- Ra2MnBr6 (space group #14): r²SCAN+U+rVV10 formation energy -2.1 eV per atom
- Tl3Cd2I7 (space group Pbam): r²SCAN+rVV10 formation energy -0.7 eV per atom
- HfCoPdGa (space group #216): r2SCAN meta-GGA formation energy -0.6 eV per atom
- La6Bi5Sb (space group #12): r²SCAN+rVV10 formation energy -1.3 eV per atom
- RbRa2IO6 (space group #148): r2SCAN meta-GGA formation energy -1.8 eV per atom
- Rb3TlNp2Se6 (space group #12): r²SCAN+rVV10 formation energy -1.5 eV per atom
- CeNiF6 (space group #225): r²SCAN+U formation energy -3.3 eV per atom
- LaRu2SnP (space group #129): r2SCAN meta-GGA formation energy -0.8 eV per atom
- Sr2Pd6ZnAs (space group #12): r2SCAN meta-GGA formation energy -0.6 eV per atom
- Li5AuO4 (space group #12): r2SCAN meta-GGA formation energy -1.7 eV per atom
- Pd6Sn2As (space group #189): r2SCAN meta-GGA formation energy -0.5 eV per atom
- MgAg3In (space group #14): r2SCAN meta-GGA formation energy -0.1 eV per atom
- K2NpTe3 (space group #12): r²SCAN+rVV10 formation energy -1.3 eV per atom
- BaZn6Si2 (space group #123): r2SCAN meta-GGA formation energy -0.1 eV per atom
- Zr4BTe4 (space group C2/m): r2SCAN meta-GGA formation energy -1.1 eV per atom
- ordered Ta2In0.5Al0.5C (space group #187): r2SCAN meta-GGA formation energy -0.5 eV per atom